| Formula | System | Functional | Remark | C_Q (e²qQ/h) of ¹⁷O [MHz] | EFG asymmetry parameter η |
|---|---|---|---|---|---|
| InGaZnO4 in the amorphous state | O atom (bonded to 2 In and 1 Ga; 3.34 Å from the defect) at an O vacancy holding one H (charge -1; as H on metal; the missing O was bonded to 3 In and 1 Ga; nearest metals Ga at 2.0 Å, Ga at 2.2 Å, In at 2.3 Å, In at 2.3 Å and In at 2.9 Å) | r2SCAN | such values missed their lab check; a learned potential made the glass; metals trap two of the electrons, and in HSE06 such forms are almost never as stable as charge +1; includes a lasting rearrangement of the glass | 4.07 | 0.31 |